First-principles data

rev-vdW-DF2 run on CH2CCHCCH adsorbed on the ScSi (010) face terminated by scandium and silicon (c axis shortest, b axis longest) finished: smallest bond length between C of the adsorbate and Si of the surface = 1.96 Å, smallest bond length between C of the adsorbate and Sc of the surface = 2.35 Å, d_C–H of the adsorbed species = 1.10 Å, maximum C–C bond distance in the adsorbate = 1.44 Å
rev-vdW-DF2 run on cyclo[C(C)CHCHCHCH]* on Si-terminated HfSi(210) (b < c < a setting) finished: smallest bond length between C of the adsorbate and Si of the surface = 1.89 Å, smallest bond length between C of the adsorbate and Hf of the surface = 2.17 Å, maximum C–C bond distance in the adsorbate = 1.46 Å
rev-vdW-DF2 run on CH3CNCH2 adsorbed on Ni/Si-terminated NiSi(010) (axes b < a < c) finished: smallest bond length between C of the adsorbate and Si of the surface = 1.92 Å, smallest bond length between N of the adsorbate and Si of the surface = 1.82 Å, smallest bond length between C of the adsorbate and Ni of the surface = 2.25 Å, d_C–H of the adsorbed species = 1.10 Å, max. C-N bond length (adsorbate) = 1.46 Å, adsorbate C–C bond length = 1.51 Å
rev-vdW-DF2 run on cyclo-[CCCHCHCHCH] on Si-terminated Mo5Si3(110) finished: smallest bond length between C of the adsorbate and Si of the surface = 1.88 Å, smallest bond length between C of the adsorbate and Mo of the surface = 2.68 Å, maximum C–C bond distance in the adsorbate = 1.43 Å